First-principles data

Cd2Zn3S2Te3 (No. 160) (at 0.5 GPa) was studied in HSE, where its calculated energy gap equals 0.95 eV.
Within GGA-PBEsol, Ag5AlF8 (C2/m) is found to have a D_calc of 5.815 g cm⁻³, an avg. NN distance r_NN of 2.030 Å, a unit cell dimension a of 9.539 Å, a b-axis lattice constant of 7.124 Å, a c-axis lattice parameter of 6.399 Å and a ∠(a, c) of the conventional cell of 109.4 degrees.
fluorite-type SrCl2 (No. 225) was studied in r²SCAN, where its average lattice thermal conductivity at 300 K equals 2.917 W m-1 K-1 and its lattice thermal conductivity (κ_xx + κ_yy + κ_zz)/3 at 300 K with one isotope per element equals 2.940 W m-1 K-1. Measurements on it find a thermal conductivity of 2.2074 W/(m K) (ceramic, 299.01 K, 99% dense, hot pressed with 3 vol% TiO2, corrected for radiation and TiO2, radial heat flow).
Ru2HfGe2 (No. 139) (on the lattice of Co2HfGe2) was studied in HSE, where its near-Fermi-level density of states (DOS, window half-width ≈ 0.2 eV) equals 0.450 states/eV per atom.